{"formula": "a free-standing (001) film of 6 cation layers cut from polar orthorhombic (Pca21) ZrO2", "case": "polar axis c, with 1 H2O taken up on each face per 27 Å² cell, faces named by its polarization as cut", "xc": "PBEsol on r2SCAN+rVV10 geometries", "remark": "not checked against measurements", "energy of the crystal that it was cut from relative to the bulk monoclinic (P21/c) phase [meV per cation]": 52.3}
{"formula": "a free-standing (111) film of 5 cation layers cut from rhombohedral (R3) HfO2", "case": "indexed on a 5.1 × 5.1 × 5.1 Å cell, with 1 × (F⁻ added on the positive face and O replaced by F on the negative face) per 44 Å² cell", "xc": "one-shot HSE06 on r2SCAN+rVV10 orbitals and geometries", "remark": "not checked against measurements", "energy of the crystal that it was cut from relative to the bulk monoclinic (P21/c) phase [meV per cation]": 211.0}